Computed values

[DFT-r2SCAN] Cs8(N3)7(OH) (Pmm2): density ρ = 3.27 g/cm^3, decomposition energy ΔE_d (compound minus competing phases) = 16 meV atom⁻¹, E_coh = 3.88 eV per atom
[r2SCAN+rVV10] Nb3Si5As (C2): shear modulus G = 144 GPa, tensile modulus = 342 GPa